Si(110) with an on-top H monolayer (one per top Si) plus an additional 4.8 HF per nm², recoil ejection of H from the surface, kick along the outward normal to the H atom, which has 1 H-Si bond to the surface and lies 0.05 Å below the highest atom, 1.25 nm² cell at 0 K by r²SCAN molecular dynamics (remark: not checked against measurements) -> outward kinetic energy of escaped hydrogen (estimated, 4.338 eV recoil) 0.15 eV, outward kinetic energy of escaped hydrogen (estimated, 5.649 eV recoil) 1.58 eV